Calculated properties

According to HISS, YCuS₂ [P2/m, monoclinic] has a computed bandgap energy of 2.5 eV. At the DFT (r2SCAN) level, K5AuO2Se [P4/mmm] shows a V/N of 28 Å^3/atom. According to DFT (r2SCAN), ordered In₀.₅Al₀.₅P [R3m, rhombohedral] has a static dielectric constant ε0 of 11. According to DFT (PBEsol), L12 AgCu₃ (remark: doubtful) has a DOS within ~0.2 eV of EF of 0.334 states/eV per atom and a mean carrier speed at the Fermi energy of 8.859 10⁵ m/s. According to DFT (PBEsol), Cu₂FeSiSe₄ [Fmm2, orthorhombic] has a V/N of 20 Å^3/atom. At the optB86b-vdW level, ordered GaP₀.₄Sb₀.₆ [I-4m2, tetragonal] (remark: doubtful: it includes the strain energy of another functional's geometry) shows a formation enthalpy of -0.2 eV atom⁻¹. At the hybrid DFT (HSE06) level, Al₃PAs₂ [P3m1, trigonal] (+2% uniaxial strain along [1-100]) shows a computed bandgap energy of 2.0 eV. At the r2SCAN+rVV10 level, SrPb2O2Br2 [C2/m] (remark: without LO-TO splitting) shows a highest-frequency Γ mode without LO–TO splitting of 421 cm^-1. At the hybrid DFT (HSE06) level, ordered Cd₀.₂₅Hg₀.₂₅Zn₀.₅Se [P-42m, tetragonal] shows a formation enthalpy of -0.7 eV atom⁻¹. At the DFT-LDA level, ordered Hf₀.₂₅Zr₀.₇₅Se₀.₂₅Te₁.₇₅ [Pm, monoclinic] (remark: doubtful: it includes the strain energy of another functional's geometry) shows a formation enthalpy of -0.9 eV atom⁻¹. According to hybrid DFT (HSE06), AuCu5 [P-62m] has a DOS within ~0.2 eV of EF of 0.248 states/eV per atom. At the M06-SX level, K₄HClBr₂ [P2/m, monoclinic] shows a computed Eg^dir of 5.159 eV. At the DFT (r2SCAN) level, BaSnV₂O₈ [P-3m1, trigonal] (remark: doubtful) shows a hole conductivity effective mass (directional harmonic mean) of 2.061 m_0. According to BEEF-vdW, Ag₂CuSbSe₄ [I-42m, tetragonal] has a V/N of 27 Å^3/atom. According to DFT (r2SCAN), RuPSe [P2₁/c, monoclinic] (on the lattice of RuAsSe) has a mean NN distance of 2.456 Å and a ⟨d⟩ from the P site to its 4 NNs of 2.459 Å. According to DFT (r2SCAN), NiW₃B₄ [Cm, monoclinic] (remark: doubtful: the cell and its end members may not have kept one structure) has an enthalpy of mixing ΔH_mix from the Cmcm end members WB and NiB of 66.18 meV per atom. According to DFT (r2SCAN), LiCuAl2Te4 [I-4] has a formation enthalpy of -0.6 eV atom⁻¹. According to DFT (r2SCAN), calcium peroxide (CaO₂) [C2/c, monoclinic] (+2% uniaxial strain along [010]) has a d_max from O to its first coordination shell of 1.490 Å and an avg. transverse strain εT of -0.556 %. At the hybrid DFT (HSE06) level, ordered Cd₀.₅Hg₀.₅S [P-4m2, tetragonal] (at 8 GPa) (remark: without LO-TO splitting) shows a highest-frequency Γ mode without LO–TO splitting of 326 cm^-1. At the LDA+U level, GdIr₂Si₂ [I4/mmm, tetragonal] (-1% biaxial strain in the (001) plane) shows a DOS within ~0.4 eV of EF of 0.346 states/eV per atom and a highest spin magnetic moment among all atomic sites of 6.936 Bohr magnetons. At the DFT (PBEsol) level, MgTiGa2 [P4/mmm] shows a lowest optical phonon frequency at Γ (imaginary shown as negative) of 145.9 cm^-1. According to DFT (PBEsol), Mo₂Zn [P-3m1, trigonal] (on the lattice of Mo2Al) (remark: doubtful) has a c-axis Drude plasma frequency of 4.540 eV. According to DFT (PBEsol), BaMg₆In₂ [P4/mmm, tetragonal] has a V/N of 26 Å^3/atom. According to hybrid DFT (HSE06), CsRbS [R-3m] has a computed bandgap energy of 2.9 eV.